Task: estimate the r2SCAN+rVV10 result for Cl-terminated Ge(111) (one Cl per top Ge atom) with 6.4 Cl per nm² additionally adsorbed (1.25 nm² slab cell) (remark: a rebuilt layer, which a real surface needn't reach).
Answer: average Bader atomic charge before the modification, for lifted surface Ge bonded to 1 of the added Cl 0.52 e and average Bader atomic charge after the modification, for lifted surface Ge bonded to 1 of the added Cl 1.02 e

Task: estimate the r2SCAN+rVV10//rev-vdW-DF2 result for Pt(CH3)3Cp adsorbed on Si-terminated PtSi(011) (axes b < a < c) precovered with 5.7 I per nm² (1.58 nm² cell) (remark: the same calculation in rev-vdW-DF2 missed its lab check on clean surfaces; it binds differently on the clean surface).
Answer: ΔE_ads relative to the clean surface (positive = weaker adsorption) 0.54 eV

Task: estimate the transition-state theory on r2SCAN+rVV10 result for the reaction Na-O + H2 → Na-H + H-O of one molecule with one Na-O bond in amorphous phase of Na2Si2O5 (attack at Na in 5-fold O coordination, breaking a typical 2.24 Å bond to O, which has 1 Si and 3 Na nearest neighbors and bond angles of 86°, 116° and 120° with that bond) (remark: not checked against measurements; a learned potential made the glass; other bonds change too; may be several orders of magnitude too high; the search is unsure in glasses with a metal; rough, as the saddle's unstable mode wasn't resolved; the attacked bond doesn't fully break; includes a lasting rearrangement of the glass; no tunnelling or back reaction).
Answer: common logarithm of the rate per bond in s⁻¹ at sorption equilibrium with 1 bar of gas at 25 °C -20.4

Task: estimate the HSE06 result for a substitutional Mo impurity at the Zr site in monoclinic zirconium oxide (energetically preferred configuration in each charge state) (remark: the supercell may bias an open shell's anisotropy; not checked against measurements).
Answer: (+2/+1) charge transition level above the VBM at -1.5% hydrostatic volume change 2.102 eV, (+2/+1) charge transition level above the VBM at +1.5% hydrostatic volume change 2.131 eV, defect level E(+2/+1) − Ev, (001) biaxial strain of -2% 2.256 eV, defect level E(+2/+1) − Ev, (001) biaxial strain of +2% 2.082 eV, thermodynamic transition level ε(+2/+1) relative to the valence band maximum, uniaxial stress along [100] giving -1% strain 2.136 eV and thermodynamic transition level ε(+2/+1) relative to the valence band maximum, uniaxial stress along [100] giving +1% strain 2.068 eV

Q: What does PBEsol give for polar orthorhombic (Pca21) Hf0.25Zr0.75O2 with Ti on 6.25% of the cation sites (stress-free, one quasi-random Zr23Hf7Ti2O64 cell, uniform polarization reversal with oxygen crossing the cation planes, through Pbcm) (remark: the same calculation in r2SCAN+rVV10 missed its lab check; real films switch at far lower fields)?
A: The intrinsic coercive field from max. dE/dP along the path, forward switching is 14.2 MV/cm and the intrinsic coercive field for backward switching, from the steepest slope of the energy path is 14.2 MV/cm.

Task: estimate the RPBE//r2SCAN+rVV10 result for the reaction Ta-N-H* + Si2Cl6 → Ta-N-Si(SiCl3)Cl2* + HCl (next cycle's ligand exchange; following N-H* + TaCl5 → N-TaCl4* + HCl and then N-TaCl4* + NH3 → N-TaCl3(NH2)* + HCl and then N-TaCl3(NH2)* + NH3 → N-TaCl2(NH2)2* + HCl and then N-TaCl2(NH2)2* + NH3 → N-TaCl(NH2)3* + HCl and then N-TaCl(NH2)3* + NH3 → N-Ta(NH2)4* + HCl; the grafted Ta is bonded to one NH of the surface; SiCl3 = trichlorosilyl) on β-Si3N4(0001) with 6.0 NH2 and 6.0 NH per nm² (1.50 nm² cell) (remark: r2SCAN+rVV10 missed its lab check on barriers; a higher saddle may lie on the way).
Answer: E(TS) − E(adsorbed reactants) 0.83 eV and E(TS) − E(separated reactants) 0.75 eV

Task: estimate the B3LYP-D4/C-PCM result for the first intermediate in the aqueous cleavage of the Si-Si bond of Si(OH)3-SiH2CH3 (a cluster model of carbon-doped silicon) by F⁻ (3 further explicit waters, etchant at 1 mol/L, associative path; at this point: adduct).
Answer: distance between the central Si and the leaving Si 2.352 Å, new Si–F bond length 1.803 Å and ∠(new bond, bond to LG) 86 °

Q: What does HSE06 give for Ca on Al's site next to S on N's site in wurtzite AlN (P63mc) (in its lowest form at each charge) (remark: not checked against measurements)?
A: The ΔV_rel (q = +1, EF = EV) is 23.6 Å^3, the V_rel (q = +1, EF = CBM) is 30.6 Å^3, the linear strain dependence of the formation energy under in-plane biaxial tension on (001), defect charge +1, Fermi level pinned at the valence band edge is -440 meV/%, the strain derivative of the defect formation energy for uniaxial stress along [100] (tensile strain positive), charge state +1, EF at the VBM, minimum over defect orientations is -159 meV/% and the maximum strain derivative of the defect formation energy over orientations, uniaxial tension along [100], charge state +1, Fermi level at the VBM is -150 meV/%.

Q: What does LAK ΔSCF on r2SCAN geometries give for an O atom (neighbours Ga at 1.88 Å (which has 3 O), In at 2.20 Å (6 O), In at 2.20 Å (5 O), In at 2.26 Å (6 O); 3.41 Å from the defect) at an O vacancy holding one H (charge -1; as H on metal; the missing O was bonded to 3 In and 1 Ga; nearest metals Ga at 1.7 Å, In at 1.9 Å, In at 2.4 Å, In at 2.5 Å and In at 3.6 Å) in In-Ga-O in the amorphous phase (In:Ga at. ratio 3:1) (remark: not checked against measurements; a learned potential made the glass; it may ionize in a larger cell; metals trap two of the electrons, and in HSE06 such forms are almost never as stable as charge +1; without the cell's charged background, about 0.2 eV higher per unit of positive charge)?
A: The ΔEB(O 1s) with respect to the pristine-film O average is -0.01 eV.

Task: estimate the PBE0-D4//rev-vdW-DF2 result for solid Al(hfa)3 (molecular crystal, P21/c symmetry, primitive-cell Z = 4, hypothetical structure with the Cr analogue as template) (remark: the same calculation in rev-vdW-DF2 missed its lab check on differences between like compounds; melting and decomposition are ignored; this method overstates metal-organics' vapor pressures, on average over tenfold; a very soft mode may overstate the entropy and pressure).
Answer: decimal logarithm of the saturated vapour pressure in Pa at -25 °C 1.8

Q: What does rev-vdW-DF2 give for the surface reaction CH3OH_ads → CH2OH_ads + H_ads on Mo(110) with 1.8 × 10¹⁴ cm⁻² of preadsorbed CH2CHCHCH2 (slab cell with a surface area of 1.12 nm²) (remark: not checked against measurements; the layer has a lower arrangement that the search missed)?
A: The reaction energy with each species adsorbed separately is -0.74 eV.

Q: What does LAK on r2SCAN geometries give for a Ga atom (bonded to 4 O at 1.79 to 2.00 Å) in amorphous indium gallium zinc oxide with an atomic ratio of In:Ga:Zn = 1:1:2 (defect-free quenched configuration #7) (remark: such values missed their lab check; a learned potential made the glass)?
A: The quadrupole interaction constant C_Q of the ⁷¹Ga nucleus is 27.4 MHz.

Task: estimate the HSE06 result for Mg_Mo in free-standing monolayer 2H-MoSe2 (remark: a charge is only barely stable).
Answer: preferred charge state when the Fermi level lies at the middle of the band gap -1 e, q_max (stable charge states) 1 e and lowest thermodynamically stable charge state -1 e

Q: What does PBEsol give for the band of the Si-O stretch of OH bonded to Si (mixed with the motion of the slab's own bonds; the higher in wavenumber of 2 such; one mode per cell) at the reacting site after the step O-H* + SiH3(NiPr2) → O-SiH3* + HNiPr2 on α-cristobalite SiO2(101) with 4.9 single silanols per nm² (1.6 nm² cell) (remark: not checked against measurements; another conformer than in r2SCAN+rVV10; the product may have lower forms)?
A: The IR band intensity per simulation cell (electric field along the surface normal) is 5.4 km/mol.

Task: estimate the LAK with a full core hole on r2SCAN geometries result for an O atom (neighbours Zn at 1.97 Å (which has 4 O), Zn at 2.01 Å (4 O), In at 2.15 Å (6 O), Zn at 2.20 Å (4 O); 3.18 Å from the defect) at an O vacancy (charge 0; the missing O was bonded to 2 In and 2 Zn; nearest metals In at 1.7 Å, Zn at 2.1 Å, Zn at 2.4 Å, In at 2.6 Å and Zn at 3.2 Å) in In-Zn-O in the amorphous phase (In:Zn at. ratio 1:2) (1 eV broadening, energies calibrated against the measured ZnO peak) (remark: not checked against measurements; a learned potential made the glass; it may ionize in a larger cell).
Answer: O K-edge XANES peak height (absolute cross section, peak 1 of 4) 0.94 Mb, absolute height of the 2nd of 4 peaks in the oxygen K-edge absorption spectrum 0.63 Mb, peak absorption cross section σ_peak at the oxygen K edge (3rd peak out of 4) 0.78 Mb and photoabsorption cross-section σ at O K-edge peak 4 of 4 0.44 Mb

Q: What does r2SCAN+rVV10 give for GaN(10-10) (one OH per top Ga, one H per top N) after HF adsorption of 6.1 nm⁻² (0.99 nm² slab cell) (remark: a rebuilt layer, which a real surface needn't reach)?
A: The average Bader atomic charge before the modification, for lifted surface N bonded to 1 of the added H is -1.51 e, the average Bader atomic charge after the modification, for lifted surface N bonded to 1 of the added H is -1.26 e, the mean d(N–Ga) of intact back bonds before modification (lifted surface N bearing 1 added H) is 1.951 Å and the mean bond length after surface treatment for the retained back bonds to gallium of a lifted surface nitrogen atom binding 1 added H is 1.961 Å.